DFT results

When an isolated C⁰–Kr⁰ atom pair (lowest electronic state found, spin-unrestricted) is calculated with scalar-relativistic MP2 (remark: unlike r2SCAN's), the net number of unpaired spins (0.3 Å apart) is 0.00, the net number of unpaired spins (0.45 Å apart) is 0.00 and the net number of unpaired spins (0.5 Å apart) is 0.00.
When an ordered monolayer of the thiol C12H26S (R-SH → RS* + ½ H2, R = dodecyl) on bare Pt(111) substrate is calculated with optB88-vdW on rev-vdW-DF2 geometries (remark: this kind of calculation missed its lab check), the packing density with the lowest energy per molecule (out of 3.75, 4.28 and 5) is 3.75 molecules/nm².
When an N atom (in C4H14HfN3; bonded to 2 C and Hf; one of 2 alike) of the adsorbed product of the step O-Hf(C5H5)(NMe2)2* + NH3 → O-Hf(NH2)(NMe2)2* + CpH (earlier: HfCp(NMe2)3 binds at O-H and loses NMe2 as HNMe2) on α-cristobalite SiO2(101) slab with single (Q3) silanols at a coverage of 4.9 nm⁻² (coverage 0.61 per nm²) is calculated with r²SCAN+rVV10 (remark: the product may have lower forms), the bond length N-C is 1.45 Å, the bond length N-Hf is 2.02 Å and the height above the adsorbate-free surface's top heavy atom is 2.7 Å.
We ran r2SCAN on an O atom (bonded to 3 In; 3.39 Å from the defect) at an O vacancy holding one H (charge -1; as H on metal; the missing O was bonded to 4 In; nearest metals In at 1.9 Å, In at 2.0 Å, In at 2.3 Å, In at 2.3 Å and Ga at 3.5 Å) in amorphous In-Ga-Zn oxide (In:Ga:Zn = 3:1:2) (remark: such values missed their lab check; a learned potential made the glass; metals trap two of the electrons, and in HSE06 such forms are almost never as stable as charge +1) and found that its quadrupole coupling C_Q of ¹⁷O is 5.88 MHz and its field-gradient asymmetry η is 0.47.
When an O atom (bonded to 1 In and 3 Zn; 3.46 Å from the defect) at an O vacancy (charge +2; the missing O was bonded to 3 In and 2 Zn; nearest metals In at 2.5 Å, In at 2.5 Å, Zn at 2.5 Å, In at 2.6 Å and Zn at 2.7 Å) in amorphous indium zinc oxide with an atomic In:Zn ratio of 1:5 is calculated with HSE06 on r²SCAN geometries (remark: such values missed their lab check; a learned potential made the glass), the quadrupole coupling C_Q of ¹⁷O is -1.81 MHz.
When (2,4-dimethylpentadienyl)(ethylcyclopentadienyl)ruthenium adsorbed on bare Co(0001) (coverage 0.68 per nm², intact) is calculated with r²SCAN+rVV10 (remark: partly dissociated, with a bond stretched by over 18%; at best metastable, as a reacted form is lower in r2SCAN+rVV10), the shortest bond from adsorbate Ru to surface Co is 2.43 Å, the shortest bond from adsorbate C to surface Co is 2.05 Å, the shortest bond from adsorbate H to surface Co is 1.87 Å, the largest change in Ru-C bond length on adsorption is 1.762 Å, the largest change in C-C bond length on adsorption is 0.084 Å and the largest change in C-H bond length on adsorption is 0.057 Å.
We ran r2SCAN on polar orthorhombic (Pca21) ZrO2 with Mg on 3.12% of the cation sites and compensating vacancies on 1.56% of the O sites ((111) film at -3% biaxial strain, one quasi-random Zr31MgO63 cell) (remark: not checked against measurements) and found that its lattice constant a is 5.209 Å, its lattice constant b is 5.029 Å and its lattice constant c is 5.062 Å.
We ran r²SCAN+rVV10 on polar orthorhombic (Pca21) ZrO2 with Nd on 6.25% of the cation sites and compensating vacancies on 1.56% of the O sites (stress-free, one quasi-random Zr30Nd2O63 cell, uniform polarization reversal through the tetragonal structure) and found that its mean travel of the anions relative to the cations is 0.519 Å and its effective charge of an anion over its travel is -1.97 e.
We ran r²SCAN molecular dynamics on the recoil ejection of Si(NH2) from the surface of rearranged amorphous Si3N4 with NH2 and NH groups (kick along the outward normal to the group Si(NH2) as a whole, which has 3 Si-N bonds to the surface and whose Si lies 2.25 Å below the highest atom, 1.16 nm² cell at 0 K, one trajectory after a recoil of 15.18 eV) (remark: a learned potential made the glass) and found that its magnetic moment within the Si(NH2)'s atomic spheres (at 6.63 fs) is 0.00 μB, its magnetic moment within the Si(NH2)'s atomic spheres (at 14.79 fs) is 0.00 μB, its magnetic moment within the Si(NH2)'s atomic spheres (at 24.56 fs) is 0.23 μB, its magnetic moment within the Si(NH2)'s atomic spheres (at 43.01 fs) is 0.45 μB, its magnetic moment within the Si(NH2)'s atomic spheres (at 70.24 fs) is 0.38 μB and its magnetic moment within the Si(NH2)'s atomic spheres (at 97.23 fs) is 0.36 μB.
When rutile-phase TiO2 containing 1 Y in place of Ti and 1 Cl in place of O per 8 formula units (lowest arrangement found, stress-free, space group Cm, the ideal rutile cell's axes a ≤ b) is calculated with LDA (remark: the same calculation in PBEsol on the r2SCAN+rVV10 structure missed its lab check), the optical permittivity along a is 6.14, the optical permittivity along b is 6.10 and the optical permittivity along c is 6.88.
We ran PBE0-D3(BJ)//ωB97X-D3(BJ) on the gas-phase dissociative ionization e⁻ + AlBr2 → AlBr + Br⁺ + 2 e⁻ (remark: not checked against measurements) and found that its thermochemical threshold energy at 0 K is 14.25 eV.
When polar orthorhombic (Pca21) HfO2 with Zn on 9.38% of the cation sites and compensating vacancies on 4.69% of the O sites (stress-free, one quasi-random Hf29Zn3O61 cell) is calculated with r2SCAN (remark: not checked against measurements), the lattice constant a is 5.204 Å, the lattice constant b is 5.030 Å and the lattice constant c is 5.065 Å.